Calculated properties

Task: estimate the r²SCAN+rVV10 result for NaBi2USe6 [R3].
Answer: net magnetic moment μ 0.10 μB/atom